Simulation summary

formula; symmetry; system; method; result
(10-10)-oriented Sc3Mn3Al7Si5 surface; P63/mmc, no. 194; top layer 4 Al, then Si and, on the other side, top layer 2 Sc, then Al2Si2; r2SCAN; "surface energy averaged over both terminations 1.69 J/m²; tensile surface stress averaged over both faces and all in-plane directions 1.2 N/m"
(1 3 -3)-oriented Cu2SiSe3 surface; Cc, no. 9; top layer Cu2SiSe3, then Cu2SiSe3; r2SCAN; "surface energy averaged over both terminations 0.36 J/m²; offset of the empty surface band minimum below the bulk CBM 0.43 eV; tensile surface stress averaged over both faces and all in-plane directions 0.5 N/m"
(20-21)-oriented YIr6Ge3Si surface; P-6m2, no. 187; top layer IrSi, then 3 Ir and, on the other side, top layer Ge, then 2 Ge; r2SCAN; "surface energy averaged over both terminations 1.82 J/m²; tensile surface stress averaged over both faces and all in-plane directions 2.7 N/m"
YRu4P12; Im-3; (110) surface, ending in 2 P over Ru2P2 and, on the other side, ending in P over 2 P; r2SCAN; "surface energy averaged over both terminations 1.56 J/m²; tensile surface stress averaged over both faces and all in-plane directions -0.3 N/m"
Co2IrO6; P42/mnm; (001) surface, ending in CoO2 over IrO2; r2SCAN+U; "surface energy averaged over both terminations 1.75 J/m²; tensile surface stress averaged over both faces and all in-plane directions -1.6 N/m"
(1 0 1)-oriented (H3O)Al(H5O2)F5·2H2O surface; Pc, no. 7; top layer HF, then H and, on the other side, top layer F, then HO; r2SCAN+rVV10; "surface energy averaged over both terminations 0.50 J/m²; tensile surface stress averaged over both faces and all in-plane directions 0.3 N/m"
(1 1 0)-oriented Rb2NaCoF6 surface; Immm, no. 71; top layer NaCoF4, then F and, on the other side, top layer F, then 2 Rb; r2SCAN+U; "surface energy averaged over both terminations 0.48 J/m²; energy of filled surface states above the top of the valence band 0.54 eV; tensile surface stress averaged over both faces and all in-plane directions 0.6 N/m"
(1 1 0)-oriented DyZn12 surface; I4/mmm, no. 139; top layer half a plane of Zn, then 2 Zn and 2 Zn and, on the other side, top layer half a plane of Zn, then 2 Zn and DyZn2; r2SCAN; "surface energy averaged over both terminations 1.29 J/m²; tensile surface stress averaged over both faces and all in-plane directions 1.5 N/m"